Simulation summary

Ba2InUS6 (P21/c) by derived from Berry phases for the Born charges (r2SCAN) => mean Born dynamical charge on In 4.82 e
CuFe2InSe4 (I-42m) by derived from Berry phases for the Born charges (r2SCAN+U) => mean Born dynamical charge on In 2.71 e